[DD-r2SCAN] monoclinic HfO₂ (P2₁/c, monoclinic), S–Sn defect pair (SO–SnHf), most stable geometry for each charge state (remark: not checked against measurements): defect relaxation volume in charge state +2 at EF = E_VBM = 5.1 Å3, relaxation volume at charge +2, Fermi level at the bottom of the conduction band = 7.6 Å3, rate of change of the formation energy with equibiaxial tensile strain in (001), charge +2, Fermi level at the top of the valence band = -176 meV/%, ∂E_form/∂ε for [100] uniaxial loading with free lateral relaxation, tensile strain positive, charge +2, Fermi energy at the VBM = 10 meV/%